| compound | symmetry | system | functional | remark | result |
|---|---|---|---|---|---|
| (001)Si/HfO2 structure | - | Hf atom (bonded to 5 O at 1.99 to 2.24 Å; 2.1 Å from the defect's centre; 3.0 Å into the amorphous HfO2 from the interface) at an O vacancy (charge 0; 3.2 Å into the amorphous HfO2 from the interface) in a stack | PBEsol ΔSCF on HSE06 geometries | atoms' shifts narrowly missed their lab check; one small model of the interface; the frozen core made Hf's shifts 21% too large in test molecules | Hf 4f XPS peak shift toward higher binding energy from the average position inside the amorphous HfO2 before the defect is introduced -0.49 eV; Hf 4f core-level shift in the initial-state approximation, relative to the average for atoms inside the amorphous HfO2 in the absence of the defect 0.03 eV; core-hole relaxation contribution to the Hf 4f chemical shift vs. the defect-free a-HfO2 interior average -0.52 eV |
| Hf0.5Zr0.5O2 on SiO2/Si(001) | - | Hf atom (bonded to 5 O at 1.93 to 2.17 Å; 2.2 Å from the defect's centre; 0.8 Å into the amorphous SiO2 from the SiO2/Hf0.5Zr0.5O2 interface nearest the channel's lower face) at an O vacancy (charge 0; 0.8 Å into the amorphous SiO2 from the SiO2/Hf0.5Zr0.5O2 interface nearest the channel's lower face) in a stack | r2SCAN ΔSCF on HSE06 geometries | atoms' shifts narrowly missed their lab check; one small model of the interface; atoms move off their sites; a final state kept from drawing electrons into an empty level; the frozen core made Hf's shifts 21% too large in test molecules; includes this model's interface dipole | Hf 4f XPS peak shift toward higher binding energy from the average position inside the amorphous Hf0.5Zr0.5O2 before the defect is introduced 0.21 eV |
| HZO (HfZrO4) | Pc, monoclinic | C_O–W_Hf pair, polar orthorhombic phase, Hf and Zr in alternate (001) planes, charge 0, on the O site with 2 Hf at 2.04 to 2.13 Å and 1 Zr at 2.17 Å, atom: Hf with 6 O at 2.04 to 2.24 Å and 1 C at 2.28 Å, 2.3 Å from the defect | PBEsol ΔSCF on r2SCAN geometries | such values missed their lab check, which had only other elements; the frozen core may make Hf's shifts 10 to 20% too large | Hf 4f core-level shift relative to the perfect crystal -0.24 eV |
| HfO2/GaN(0001) stack | - | Hf atom (bonded to 7 O at 1.96 to 2.69 Å; 2.3 Å from the defect's centre; 2.0 Å into the amorphous HfO2 from the interface at the Ga face (0001) of GaN) at an O vacancy (charge +2; 2.5 Å into the amorphous HfO2 from the interface at the Ga face (0001) of GaN) in a stack | PBEsol ΔSCF on HSE06 geometries | atoms' shifts narrowly missed their lab check; one small model of the interface; the frozen core made Hf's shifts 21% too large in test molecules | XPS binding-energy shift of Hf 4f from the same atom's defect-free value 0.75 eV; Hf 4f binding-energy shift excluding final-state screening, vs. the same atom with no defect 0.80 eV; final-state (screening) contribution to the Hf 4f binding energy shift relative to the same atom in the defect-free structure -0.05 eV |
| HfO2 on SiO2 (both amorphous) | - | Hf atom (bonded to 6 O at 1.94 to 2.23 Å; 4.2 Å from the defect's centre; 1.1 Å into the amorphous HfO2 from the interface) at interstitial O (charge -2; 1.4 Å into the amorphous SiO2 from the interface) in a stack | HSE06 ΔSCF | atoms' shifts narrowly missed their lab check; one small model of the interface; includes a wider rearrangement of the stack; a lower structure may be missing; the frozen core made Hf's shifts 21% too large in test molecules | XPS binding-energy shift of Hf 4f from the same atom's defect-free value -0.82 eV |
| a-HfO2 on monolayer WS2 | - | Hf atom (bonded to 6 O at 2.02 to 2.46 Å; 2.1 Å from the defect's centre; 2.0 Å into the amorphous HfO2 from the interface) at an O dangling bond (backed by one Hf) (charge -1; 2.0 Å into the amorphous HfO2 from the interface) in a stack | r2SCAN ΔSCF on HSE06+D3(BJ) geometries | atoms' shifts narrowly missed their lab check; one small model of the interface; the frozen core made Hf's shifts 21% too large in test molecules | Hf 4f XPS peak shift toward higher binding energy from the average position inside the amorphous HfO2 before the defect is introduced -0.40 eV |
| monoclinic zirconia | P21/c, monoclinic | Hf_Zr–Hf_Zr pair, charge 0, atom: Hf with 7 O at 2.04 to 2.25 Å, part of the defect | r2SCAN ΔSCF | such values missed their lab check, which had only other elements; the frozen core may make Hf's shifts 10 to 20% too large | Hf 4f BE shift referenced to the hafnium-on-zirconium defect with charge 0 0.00 eV; initial-state term of ΔEB(Hf 4f) (reference: Hf on the Zr site, defect charge 0) 0.00 eV; final-state contribution to the Hf 4f core-level shift relative to Hf on the Zr site in charge state 0 0.00 eV |
| HfO2/SiO2/Si(001) structure with nitridation of the SiO2 layer | - | Hf atom (bonded to 7 O at 2.01 to 2.71 Å and 1 N at 2.25 Å; at the SiO2/HfO2 interface nearest the channel's upper face) in a stack | r2SCAN ΔSCF on HSE06 geometries | atoms' shifts narrowly missed their lab check; one small model of the interface; a final state kept from drawing electrons into an empty level; the frozen core made Hf's shifts 21% too large in test molecules | ΔBE(Hf 4f) vs. the amorphous HfO2 interior mean 0.52 eV |